Computed values

## rutile stannic oxide [No. 136], tantalum–zinc complex (Ta_Sn–Zn_Sn), charge +1, spin 1, about C1 symmetry, nucleus: Sn with 6 O at 2.01 to 2.15 Å, 2.15 Å from the atom with the most spin, mean of 2 alike
HSE06 results
remark: the isotropic part lacks core polarization
Fermi contact term of the ¹¹⁹Sn hyperfine interaction: 69.1 MHz
anisotropic ¹¹⁹Sn hyperfine coupling constant b (A∥ = a + 2b): 2.93 MHz

## β-Ga2O3 [C2/m], N on O's site next to Sn on Ga's site, charge +1, spin 1/2, on the Ga site with 6 O at a mean 2.00 Å and the O site with 3 Ga at a mean 1.87 Å, about Cs symmetry, nucleus: Sn with 5 O at 2.03 to 2.11 Å and 1 N at 2.05 Å, part of the defect, 2.05 Å from the atom with the most spin
r²SCAN on HSE06 geometries results
remark: the isotropic part lacks core polarization
Fermi contact term of the ¹¹⁹Sn hyperfine interaction: 368 MHz
anisotropic ¹¹⁹Sn hyperfine coupling constant b (A∥ = a + 2b): 10.9 MHz